perovskite YRuO3(100) surface, terminated by 2 O, with Y beneath
functional: DFT (r2SCAN)
surface energy γ: 1.54 J/m²

Ba2CaSnS4(001) surface [P2/m], terminated by half a layer of BaSn, with S beneath
functional: r2SCAN+rVV10
surface energy γ: 0.56 J/m²